Computed values

r2SCAN predicts that a Va(Ba)⁰ center in BaZrGeO₅ (C2/c, monoclinic) (32-atom cell) has a mean radial displacement of the defect's first coordination shell (positive outward) of 0.055 Å and a maximum atomic displacement in the host lattice of 0.355 Å.
LDA gives the YNbSi(1 0 0) surface (P4/nmm, tetragonal) (11.9 Å film) (remark: doubtful: it includes the strain energy of another functional's geometry) a surface energy of 2.01 J/m^2.
HSE06 predicts that LiBaBi (P4/nmm, tetragonal) has a unit cell dimension a of 5.027 Å, a cell parameter along the c axis of 7.712 Å, a calculated density of 6.020 g cm⁻³, a mean nearest-neighbor separation of 3.156 Å and an average distance between Bi and its 4 nearest neighbours of 2.994 Å.
r²SCAN+SOC predicts that LaU3As4 (Pm-3m) (remark: doubtful: the cells may be in different spin or electronic states, so their differences needn't come from the stated change) has a largest on-site spin moment of 2.279 μ_B and a max. abs. orbital moment on a single atom of 1.517 μ_B.